Calculated properties

formula & case & method & remark & internal electric field along the film normal (positive along the polarization) [MV/cm] \\
\hline
polar o-phase (Pca21) Hf0.5Zr0.5O2 (001) layer between two grounded Ni (001) contacts & idealized single-domain stack with sharp interfaces, ordered alloy film of 10 cation planes, its in-plane lattice imposed on cubic close-packed Ni, polarization taken as the change from cubic fluorite & LDA on r²SCAN+rVV10 geometries & not checked against measurements & 2.0 \\